DFT results

HSE06 hybrid DFT gives C on Si's site with added H near the interface of nitrided SiO2 on the polar faces of 4H-SiC (depth 3.2 Å into 4H-SiC measured from interface 1, the (0001) Si face of 4H-SiC facing nitrided SiO2) (remark: one site in one model; the passivant doesn't stay bonded at the defect; not checked against measurements) a reaction energy ΔE for passivation with H2 molecules as the atom reservoir (ΔE < 0 if exothermic, EF at midgap in 4H-SiC) of -0.50 eV.

LC-ωPBE-D3(BJ)/SMD//B3LYP-D4 with no outer waters and a literature proton hydration energy gives the aqueous equilibrium [Ba(C4H5O6)(H2O)8]⁺ ⇌ [Ba(C4H4O6)(H2O)6] + 2 H2O + H⁺ (ligand, in any protonation state: L-tartrate) (remark: the same calculation in ωB97M-V/SMD missed its lab check; the method's mean absolute error on like measurements is 4.1 log units) a −log Ka at 25 °C of 2.3.

r2SCAN meta-GGA gives cleavage through a sheet of Te on Ir sites in the (111) plane of Ir (Fm-3m) (3.91 Te per nm² or 1 per 4 primitive cells of the plane, neutral cell, cut between atomic planes 2.22 Å apart, with Te on the relaxed surface after cleaving) a work function Φ (of the face with Te) of 4.73 eV.

finite-field PBEsol predicts that those unreacted O-H bonds that were held in place (2 per cell) around the step O-H* + SiMe3(OEt) → O-SiMe2(OEt)* + CH4 on amorphous SiO2 with 4.1 OH per nm² (1.5 nm² cell) (remark: not checked against measurements; one small patch, and a learned potential made the glass; each bond is taken as a local mode) has a ΣI_IR of their stretches (before the step, E ∥ surface normal) of 22 km/mol.

HSE06 on r²SCAN geometries gives an O atom (bonded to 2 In and 1 Ga; to 3 In and 1 Ga without the defect; 3.07 Å from the defect) at interstitial H (charge -1; as a hydroxyl; nearest metals Ga at 2.4 Å, In at 2.5 Å, In at 2.7 Å, In at 2.9 Å and In at 3.0 Å) in non-crystalline In-Ga oxide of metal composition In:Ga = 2:1 (remark: such values missed their lab check; a learned potential made the glass; the structure isn't a minimum in HSE06; it may ionize in a larger cell; metals trap two of the electrons, and in HSE06 such forms are almost never as stable as charge +1) a nuclear quadrupole coupling constant C_Q of ¹⁷O of 4.30 MHz.

HISS predicts that O_i in A-type La2O3 (total spin moment of 0 μB in the 0 charge state and 1 μB in the -1 charge state, with a metastable structure in the 0 charge state) (remark: a lower electronic state was found; one charge is never the lowest (negative U); from an extrapolated curve; such values missed their lab check) has an energy released on relaxing charge state -1 from the equilibrium geometry of charge state 0 to its own of 4.79 eV.

PBEsol ΔSCF on r²SCAN+rVV10 geometries gives a Zr atom (in C9H17N2O3Zr; bonded to 2 N and 5 C, and to 2 O of the surface) of the adsorbed product of the step O-Zr(C5H5)(NMe2)2* + O3 → O-Zr(C5H5)(NMe2)(NMeCH2-OOOH)* (earlier: ZrCp(NMe2)3 binds at O-H and loses NMe2 as HNMe2) on hydroxylated (-111) surface of monoclinic ZrO2 with 4.5 bridging OH groups per nm² (adsorption density 0.75 nm⁻²) (remark: its lab check passed, but had no case like this; its calibration, in a metal, may not carry over; the product may have lower forms; less sure for a transition metal in a compound) a Zr 3d5/2 core ionization energy (relative to the vacuum level of the surface with no adsorbate, calibrated using one experimental peak) of 185.49 eV.

HSE06 hybrid DFT predicts that a nearest-neighbor Ta_Hf–Sc_Hf pair in monoclinic HfO2 (P2_1/c) (charge -1, spin 1/2, about C1 symmetry, nucleus: Hf with 7 O at 2.05 to 2.25 Å, 3.44 Å from the atom with the most spin) (remark: hardly checked against measurements for such a metal; the isotropic part lacks core polarization) has a smallest-magnitude principal value of the ¹⁷⁷Hf hyperfine tensor of 12.0 MHz, a principal component of A(¹⁷⁷Hf) with the second-largest magnitude of 12.5 MHz and a ¹⁷⁷Hf HFC principal value Aii (greatest in magnitude) of 13.1 MHz.

PBEsol ΔSCF on r²SCAN+rVV10 geometries gives a C atom (in C4H13AlNO; bonded to 3 H and N; one of 2 alike) of the adsorbed product of the step O-AlH2(NEtMe2)* + H2O → O-AlH(OH)(NEtMe2)* + H2 (earlier: AlH3(NEtMe2) binds at O-H and loses H as H2) on hydroxylated (0001) surface of α-Al2O3 with a bridging OH density of 15.3 nm⁻² (adsorption density 0.73 nm⁻²) (remark: its lab check passed, but had no case like this; the product may have lower forms) a C 1s core ionization energy (relative to the vacuum level of the surface with no adsorbate, calibrated using one experimental peak) of 289.76 eV.

r²SCAN+rVV10 predicts that Ga:Hf0.5Zr0.5O2 in the antipolar Pbca phase, 12.5 cation% Ga, with compensating V_O on 3.12% of O sites (Hf14Zr14Ga4O62 SQS supercell, one configuration, matched to the polar phase's (111) plane at 0% biaxial strain, own lowest-energy orientation) (remark: not checked against measurements) has a total energy difference with respect to the Pca2_1 ferroelectric film of 19.5 meV per formula unit.

r2SCAN meta-GGA predicts that Bi solute in MoC (P-6m2) (element-rich limits at μi = μi(pure element) or where a vacancy formation energy reaches zero, other compounds neglected) (remark: this method missed its lab check; this route is in doubt) has an equilibrium Ea for Mo-vacancy-assisted diffusion from the ground-state site, Mo-rich of 8.23 eV and a Q (V_Mo mechanism, equilibrium, C-rich, from the most stable site) of 7.80 eV.

HSE06 hybrid DFT gives Al on Sn's site next to Al on Sn's site in rutile SnO2 (P42/mnm) (charge -1, spin 1/2, about Cs symmetry, nucleus: Al with 6 O at 1.89 to 2.11 Å, part of the defect, 2.11 Å from the atom with the most spin) (remark: the isotropic part lacks core polarization) a ²⁷Al isotropic hyperfine coupling constant of -13.6 MHz and a ²⁷Al dipolar hyperfine coupling b (A∥ = a_iso + 2b) of 0.86 MHz.